At the r2SCAN meta-GGA level, MgMn2Au3 (P4/mmm) (remark: not the ground state) shows a net magnetic moment μ of 1.45 μB/atom.
At the GW (G0W0 from PBE) level, Rb<sub>3</sub>SbSe<sub>4</sub> (I-43m, No. 217) shows a calculated energy band gap of 3.18 eV.
At the r2SCAN meta-GGA level, MgCd<sub>2</sub>Zn<sub>4</sub>O<sub>7</sub> (Cm, No. 8) (-0.5% (001) biaxial strain) (remark: without LO-TO splitting) shows a highest optical phonon frequency at Γ of 554 cm^-1.
According to r2SCAN meta-GGA, TiMoGe<sub>2</sub>Si<sub>2</sub> (C2, No. 5) has a heat of formation of -0.31 eV/atom.
According to MS2, dhcp palladium (P6<sub>3</sub>/mmc, No. 194) (remark: doubtful: it includes the strain energy of another functional's geometry) has an energy relative to fcc of 16.22 meV/atom.
According to HSE06 hybrid DFT, Li<sub>2</sub>Be<sub>2</sub>PBi (P4mm, No. 99) has a calculated minimum vertical band gap of 1.138 eV.
According to GGA-PBEsol, LaLuZrGa<sub>2</sub> (F222, No. 22) has a volume of 24.0 A^3/atom.
According to r2SCAN meta-GGA, PdPtAg<sub>10</sub> (C2/m, No. 12) has a mean interatomic distance between palladium and its 12 nearest neighbouring atoms of 2.867 Å and a mean interatomic distance between platinum and its 12 nearest neighbouring atoms of 2.866 Å.
According to TM, BaNi2As2 (P-3m1) has a heat of formation of -0.53 eV/atom.
According to PET-OMAD-S+D3(BJ) (machine-learned potential), GaAl<sub>2</sub>P<sub>3</sub> (P3m1, No. 156) (uniaxial strain ∥ [0001]: +3%, transverse dimensions constant) has a strain energy of 8.818 meV/atom and a uniaxial stress (tension positive) of 4.680 GPa.
According to HSE06 hybrid DFT, GaAsO<sub>3</sub> (R3m, No. 160) has a mass density of 5.095 g/cm^3, an average nearest-neighbour interatomic distance of 1.824 Å, an a-axis length of 5.455 Å, a c lattice constant of 7.308 Å and an average distance from the Ga site to its 6 nearest neighbors of 2.036 Å.
At the PBEsol+DMFT level, TiFeNiAl (F-43m, No. 216) (+1.5% (001) biaxial strain) shows a calculated energy band gap of 0.00 eV.